First-principles data

gallium lutetium oxide (GaLuO3) (Cmcm)
functional: HSE06 hybrid DFT
atomic volume: 10.5 Å^3/atom